Ba2CdNbO6 [Fm-3m] / r2SCAN / modulus of rigidity (G) 59 GPa / Young modulus 151 GPa
NiSnTh [No. 186] / r2SCAN / modulus of rigidity (G) 52 GPa / Young modulus 133 GPa
S7Sc3Tb2 [No. 12] / r2SCAN / modulus of rigidity (G) 51 GPa / Young modulus 128 GPa
GeHf4N3 [No. 194] / r²SCAN+rVV10 / modulus of rigidity (G) 120 GPa / Young modulus 306 GPa
GePaTc [No. 62] / PBEsol / modulus of rigidity (G) 53 GPa / Young modulus 144 GPa
Au7Ga3InO14Rh3 [No. 173] / r2SCAN / modulus of rigidity (G) 52 GPa / Young modulus 143 GPa
RuRhAl2 [Fm-3m] / PBEsol / modulus of rigidity (G) 129 GPa / Young modulus 323 GPa
Ba3PbNiCrRe2O12 [R3m] / r2SCAN / modulus of rigidity (G) 66 GPa / Young modulus 175 GPa